First-principles data

## SnGe7Te8 in R3m, electrons
r2SCAN+SOC results
remark: The undoped crystal's own electrons and holes change the coefficient by 10 μV/K or more up to 10¹⁹ per cm³ at 600 K and up to 10¹⁹ at 900 K, and the second set's often at heavier doping and lower temperature too. Those values, of which some even have their sign reversed, hang on the gap, and on giving electrons and holes the same relaxation time. r2SCAN usually makes a gap too narrow. HSE06 gives these bands a gap of 0.53 eV
Seebeck coefficient (1e+18 cm⁻³ doping, 300 K): -400 μV K⁻¹
Seebeck coefficient (1e+19 cm⁻³ doping, 300 K): -216 μV K⁻¹
Seebeck coefficient (1e+20 cm⁻³ doping, 300 K): -93 μV K⁻¹
Seebeck coefficient (1e+21 cm⁻³ doping, 300 K): -60 μV K⁻¹

## Sb2Se2S in R3m
r2SCAN and r2SCAN+rVV10 results
high-frequency dielectric constant ε_∞: 19.8
ε_0 − ε_∞: 143
refr. index: 4.45
birefringence: 1.324
electronic zero-frequency reflectivity R(0): 0.400
electronic polarizability: 27.0 Å³ per formula unit

## Na2YbGeO4 in I-42m, absolute temperature 300 K
r2SCAN meta-GGA results
phonon frequency at which cumulative κ_lat reaches 50% of the total: 51 cm-1
phonon frequency at which cumulative κ_lat reaches 90% of the total: 160 cm-1

## Bi5Al3Cl12 in R-3c
r2SCAN+rVV10 results
mean on-site force constant Φ_ii of Bi: 89 N/m
mean on-site force constant Φ_ii of Al: 257 N/m
mean on-site force constant Φ_ii of Cl: 87 N/m

## Ca2W3O8 in Cm, absolute temperature 300 K
r2SCAN+U results
single-grain lattice thermal conductivity κ_l (a axis, 100 nm grain): 3.7 W/mK
lattice thermal conductivity along the b axis within a single 100 nm grain: 6.7 W/mK
κ_L along c in a single 100 nm grain: 7.2 W/mK

## Na2MnF5 in P21/c
r2SCAN+U and HSE06 results
highest infrared-active longitudinal optical mode frequency: 669 cm-1

## Ba4Zr3TiO12 in P4/mmm, Ti 2p photoelectron line, reference: titanium, in space group 194
r2SCAN meta-GGA results
binding energy relative to the valence band maximum: 455.61 eV
core-level binding energy shift: 1.81 eV
initial-state CLS: 0.17 eV
screening contribution to ΔE_B: 1.64 eV

## LaGa3(BO3)4 in R32, absolute temperature 600 K
r2SCAN meta-GGA results
single-grain lattice thermal conductivity κ_l (a axis, 100 nm grain): 2.6 W/mK
lattice thermal conductivity along the b axis within a single 100 nm grain: 2.6 W/mK
κ_L along c in a single 100 nm grain: 2.4 W/mK